Calculated properties

Q: What does r2SCAN+rVV10 give for BiMnIn2S6 [P21/m]?
A: The rms displacement along one axis at 0 K (Bi) is 0.038 Å, the rms displacement along one axis at 0 K (Mn) is 0.053 Å, the rms displacement along one axis at 0 K (In) is 0.041 Å and the rms displacement along one axis at 0 K (S) is 0.054 Å.

Q: What does HSE06 with spin–orbit coupling give for holes in Cs2Pt3Se4 [Fmmm]?
A: The Seebeck coefficient at 900 K (doping 1e+18 per cm³) is 684 μV/K, the Seebeck coefficient at 900 K (doping 1e+19 per cm³) is 486 μV/K, the Seebeck coefficient at 900 K (doping 1e+20 per cm³) is 294 μV/K and the Seebeck coefficient at 900 K (doping 1e+21 per cm³) is 133 μV/K.

Q: What does r2SCAN with HSE06 band edges give for the point defect Nb_Ti in Pb3ZrTi2O9 [Pmm2, no. 25] (Δμ at the growth limit of lowest defect ΔHf) (remark: further charges may be stable)?
A: The formation energy with Fermi level in mid gap is -0.20 eV.

Task: estimate the r2SCAN result for Nb2IrPd2 [Immm, no. 71].
Answer: quadrupole coupling size (Ir) 182 MHz and highest NQR line (Ir) 104 MHz

Q: What does r2SCAN+rVV10 give for Sb(0001)/CaWO4(001) (remark: this method failed a lab check: a work of adhesion's change between two substrates)?
A: The contact angle is 76 degrees.

Task: estimate the r2SCAN result for Mn2CoB2 [Cmmm].
Answer: permittivity at 633 nm (ε1) -0.64

Task: estimate the r2SCAN with spin–orbit coupling result for Zr4MnRu3 [P4/mmm].
Answer: orbital moments (spins along c, Mn) 0.001 μB and orbital moments (spins along a, Mn) 0.003 μB

Task: estimate the HSE06 with spin–orbit coupling result for AgPtAsS2 [Cmc21].
Answer: undoped Seebeck coefficient (300 K) -309 μV/K